Calculated properties

1. monoclinic ordered MgSn0.5Si0.5N2 (Pm), 2/2 superlattice: PET-OMAD-S+D3(BJ) (machine-learned potential) V/N 12.1 Å^3/atom
2. tetragonal Mg-Co-Cu compound Mg4CoCu3 (P4/mmm): r²SCAN-L (remark: doubtful: it includes the strain energy of another functional's geometry) ΔH_f -0.09 eV per atom
3. rhombohedral Ba-La-Co compound BaLa2Co (R3m): WC electronic DOS in a window of about ±0.4 eV centered on the Fermi energy 1.012 states/eV per atom
4. tetragonal Fe-Co-Pd compound FeCo4Pd3 (I4/mmm): DFT-LDA total magnetic moment per atom 1.32 Bohr magnetons per atom
5. tetragonal hafnium zirconium carbide Hf2Zr2C (P4mm), 2/2 superlattice: PET-OMAD-S (machine-learned potential) G_VRH 61.73 GPa, isotropic Young's modulus in the Voigt–Reuss–Hill (VRH) scheme 159.6 GPa, polycrystalline Poisson's ratio ν (Hill average) 0.293, longitudinal sound velocity v_l (polycrystalline) 4.641 km/s, transverse sound velocity v_t of the polycrystalline aggregate 2.513 km/s, Debye temperature from elastic constants 314.4 K
6. rhombohedral calcium hafnium antimonide CaHfSb2 (R-3m): r2SCAN meta-GGA crystal density 6.850 g cm⁻³, mean NN distance 2.986 Å, a 4.209 Å, c lattice constant 21.90 Å, average distance between Hf and its 6 nearest neighbours 2.929 Å
7. hexagonal ordered Hf0.5Zr0.5C (P63/mmc): DFT (PBEsol) ΔH_f -0.89 eV per atom
8. GeSe2 (P21/c): MACE-MPA-0+D3(BJ) (machine-learned potential) ΔH_f -0.26 eV per atom; vs experimental value: GeSe2 (phase not stated): formation enthalpy -93.2 kJ/mol (298.15 K)
9. orthorhombic Au-Cu-In compound Au4CuIn (Cmmm): PET-OMat-S (machine-learned potential) max. Γ phonon freq. (computed cell) 153.9 cm^-1
10. Ti2HfTaC2N2 (Cm), 1 + 1 superlattice: DFT (PBEsol) electronic DOS in a window of about ±0.4 eV centered on the Fermi energy 0.343 states/eV per atom, max. Γ phonon freq. (computed cell) 679.3 cm^-1
11. In4TeS (C2/m), 2 + 2 superlattice: HSE06 hybrid DFT electronic DOS in a window of about ±0.4 eV centered on the Fermi energy 0.229 states/eV per atom
12. Ag2ScAlO4 (P2/m), 3 + 3 superlattice: HSE06 hybrid DFT V/N 12.4 Å^3/atom